Within HSE06 with spin-orbit coupling, CuHg2Be2GaTe6 in P21 is found to have a theoretical energy gap of 1.22 eV.

Ca₃Ge₂S₂ in R3̄m was studied in r2SCAN meta-GGA, where its mean atomic volume equals 23.0 A^3/atom.

bismuth monoselenide in R3m was studied in r2SCAN+D4, where its shear modulus equals 12 GPa and its modulus of elasticity in tension equals 31 GPa.

Within r2SCAN meta-GGA, VW5Sn in I4/mmm is found to have a formation energy per atom of -0.01 eV atom⁻¹.

Within r2SCAN+rVV10, CuInSSe₂Zr in Pnma is found to have a magnetization M of 0.00 μB per atom.

Within r2SCAN+rVV10, Al₂C₃Hg₄Nb₄Ti₂ in R3̄m is found to have a crystallographic density Dx of 9.48 g/cm^3, a formation energy with respect to competing phases of 11 meV atom⁻¹, an energy of cohesion of 5.21 eV atom⁻¹ and a N(EF) of 0.38 per eV per atom.

Within derived from HSE06, and from the study of doping limits (r2SCAN, against HSE06's band edges), T2-Al₂C₂Mg is found to have a separation of the n-type and p-type Fermi-level pinning energies of 2.32 eV.

Within r2SCAN meta-GGA, a (001)-oriented surface of VZn in P4/nmm is found to have a surface formation energy of 1.31 J m⁻².

Within r2SCAN meta-GGA, AsCa₂Cd₂Ge₂LaO₁₂ in Ibca is found to have a mean atomic volume of 13.2 A^3/atom.

Within G0W0 with spin-orbit coupling, Bi₂InLi₈O₁₂Tl in P2 is found to have a theoretical energy gap of 2.18 eV.

TaPd9In2 in P4/mmm was studied in r2SCAN meta-GGA, where its B0 equals 176 GPa.

Within r2SCAN meta-GGA, a (010)-oriented surface of lanthanum monosilicate in P2₁/c is found to have a surface formation energy of 0.89 J m⁻².

Within r2SCAN meta-GGA, Ir3Pt19Cu2Si12 in P-42m is found to have a shear modulus of 72 GPa and a modulus of elasticity in tension of 195 GPa.

Within r2SCAN meta-GGA, B2 ScPt in Pm-3m is found to have a magnetization M of 0.00 μB per atom.

Within r2SCAN meta-GGA, C₁₁Mo₂Nb₁₀ in Cm is found to have a formation energy per atom of -0.53 eV atom⁻¹.

Within r2SCAN+U+rVV10, Cu₄O₅W in I4 is found to have a crystallographic density Dx of 6.67 g/cm^3 and a formation energy with respect to competing phases of 65 meV atom⁻¹.